Computed values

a-InGaZnO (In:Ga:Zn = 2:1:3), O atom (bonded to 1 In, 1 Ga and 2 Zn; 3.02 Å from the defect) at an O vacancy (charge +2; the missing O was bonded to 2 In and 1 Zn; nearest metals In at 2.3 Å, In at 2.5 Å, Zn at 2.8 Å, Ga at 2.9 Å and Ga at 3.0 Å) / DFT (r2SCAN) (remark: not checked against measurements; a learned potential made the glass; without the cell's charged background, about 0.2 eV higher per unit of positive charge; with the core hole its sign may differ) / initial-state O 1s binding-energy shift (relative to its element's mean in the defect-free film) 0.31 eV / initial-state O 1s binding-energy shift (relative to the same atom without the defect) 0.21 eV
a-Ga-Zn-O (cation ratio Ga:Zn = 5:1), O atom (bonded to 3 Ga; 2.80 Å from the defect) at interstitial H (charge -1; as H on metal; nearest metals Ga at 1.6 Å, Zn at 1.9 Å, Ga at 3.0 Å, Ga at 3.2 Å and Ga at 3.2 Å) / DFT (r2SCAN) (remark: not checked against measurements; a learned potential made the glass; usually not the lowest form at this charge; without the cell's charged background, about 0.2 eV higher per unit of positive charge; with the core hole its sign may differ) / initial-state O 1s binding-energy shift (relative to its element's mean in the defect-free film) 0.38 eV / initial-state O 1s binding-energy shift (relative to the same atom without the defect) 0.00 eV
amorphous In-Ga oxide (In:Ga = 3:1), O atom (neighbours Ga at 1.92 Å (which has 4 O), Ga at 2.00 Å (5 O), In at 2.32 Å (6 O), In at 2.34 Å (6 O); 2.5 Å from the defect) at an O vacancy (charge +2; the missing O was bonded to 3 In and 1 Ga; nearest metals In at 2.0 Å, In at 2.0 Å, Ga at 2.2 Å, In at 2.6 Å and Ga at 3.7 Å) / DFT (r2SCAN) (remark: not checked against measurements; a learned potential made the glass; without the cell's charged background, about 0.2 eV higher per unit of positive charge; with the core hole its sign may differ) / initial-state O 1s binding-energy shift (relative to its element's mean in the defect-free film) 0.60 eV / initial-state O 1s binding-energy shift (relative to the same atom without the defect) 0.39 eV
amorphous In-Ga oxide (In:Ga = 2:1), O atom (bonded to 3 In and 1 Ga; 2.59 Å from the defect) at interstitial H (charge +1; as a hydroxyl; nearest metals In at 2.5 Å, In at 2.5 Å, In at 2.6 Å, In at 2.9 Å and Ga at 3.0 Å) / DFT (r2SCAN) (remark: not checked against measurements; a learned potential made the glass; without the cell's charged background, about 0.2 eV higher per unit of positive charge; with the core hole its sign may differ) / initial-state O 1s binding-energy shift (relative to its element's mean in the defect-free film) 0.14 eV / initial-state O 1s binding-energy shift (relative to the same atom without the defect) -0.07 eV
a-InGaZnO (In:Ga:Zn = 2:3:1), O atom (bonded to 2 In and 1 Ga; 3.92 Å from the defect) at interstitial H (charge -1; as H on metal; nearest metals In at 1.7 Å, In at 3.0 Å, Ga at 3.1 Å, Ga at 3.3 Å and Ga at 3.6 Å) / DFT (r2SCAN) (remark: not checked against measurements; a learned potential made the glass; usually not the lowest form at this charge; without the cell's charged background, about 0.2 eV higher per unit of positive charge; with the core hole its sign may differ) / initial-state O 1s binding-energy shift (relative to its element's mean in the defect-free film) 0.49 eV / initial-state O 1s binding-energy shift (relative to the same atom without the defect) 0.07 eV
amorphous In-Zn oxide (In:Zn = 5:1), O atom (bonded to 4 In; 3.87 Å from the defect) at interstitial H (charge -1; as H on metal; nearest metals Zn at 1.7 Å, In at 1.9 Å, In at 2.3 Å, In at 3.1 Å and In at 3.4 Å) / DFT (r2SCAN) (remark: not checked against measurements; a learned potential made the glass; usually not the lowest form at this charge; without the cell's charged background, about 0.2 eV higher per unit of positive charge; with the core hole its sign may differ) / initial-state O 1s binding-energy shift (relative to its element's mean in the defect-free film) 0.01 eV / initial-state O 1s binding-energy shift (relative to the same atom without the defect) 0.04 eV
amorphous phase of InGaZnO4 (3 K/ps quench), O atom (bonded to 1 In, 1 Ga and 1 Zn; to 1 In, 2 Ga and 1 Zn without the defect; 1.82 Å from the defect) at interstitial H (charge +1; as a hydroxyl; nearest metals Ga at 2.3 Å, Ga at 2.6 Å, In at 2.8 Å, Zn at 2.9 Å and In at 3.0 Å) / DFT (r2SCAN) (remark: not checked against measurements; a learned potential made the glass; includes a lasting rearrangement of the glass; without the cell's charged background, about 0.2 eV higher per unit of positive charge; with the core hole its sign may differ) / initial-state O 1s binding-energy shift (relative to its element's mean in the defect-free film) -0.63 eV / initial-state O 1s binding-energy shift (relative to the same atom without the defect) -0.75 eV
a-In-Ga-O (cation ratio In:Ga = 1:2), O atom (bonded to 3 In and 1 Ga; 3.18 Å from the defect) at an O vacancy with one H 4.3 Å away (charge +1; as H on metal; the missing O was bonded to 1 In and 2 Ga; the metals nearest to the vacant site are Ga at 1.9 Å, In at 2.0 Å, Ga at 2.3 Å, In at 2.9 Å and Ga at 3.5 Å) / DFT (r2SCAN) (remark: not checked against measurements; a learned potential made the glass; without the cell's charged background, about 0.2 eV higher per unit of positive charge; with the core hole its sign may differ) / initial-state O 1s binding-energy shift (relative to its element's mean in the defect-free film) 0.29 eV / initial-state O 1s binding-energy shift (relative to the same atom without the defect) 0.07 eV